| Crystal | Space group | System | Functional | Result |
|---|---|---|---|---|
| GaSn2Ti3Zr3 | P-62m, #189 | - | PBEsol | volume 19.6 Å³/atom |
| LaNiSn2 | Cmcm, #63 | +0.8% (001) biaxial strain | PBEsol | density of states within about 0.2 eV of the Fermi level 0.477 states/eV per atom; energy relative to the unstrained cell 1.249 meV/atom; mean in-plane stress, positive in tension 1.126 GPa |
| Ge4Hf3Sb4Sc | Amm2, #38 | - | r2SCAN | volume 20.8 Å³/atom |
| CoNi5S8 | F-43m, #216 | - | mBEEF | density of states within about 0.4 eV of the Fermi level 0.512 states/eV per atom |
| Cu3W | Fm-3m, #225 | -1.2% (001) biaxial strain | r2SCAN | mean Fermi velocity 3.632 10⁵ m/s; energy relative to the unstrained cell 0.192 meV/atom; mean in-plane stress, positive in tension -0.243 GPa |
| BaNbO6PbTi | I4/mmm, #139 | P = 4.5 GPa | PET-OMat-S (machine-learned potential) | volume 13.2 Å³/atom |
| CoNi7 | R-3m, #166 | - | PBEsol | lowest optical phonon at the zone centre (negative if imaginary) 104.5 cm⁻¹ |
| Pb3CdSe4 | P4/mmm | - | MACE-MPA-0 (machine-learned potential) | bulk modulus 45 GPa |